compound  space group  functional  result
Ba3Pd2P2  Immm  r²SCAN+rVV10  N(E$_{F}$) 0.31 per eV per atom
Sr2CaNi7B2  R-3m  r2SCAN meta-GGA  bulk modulus K 101 GPa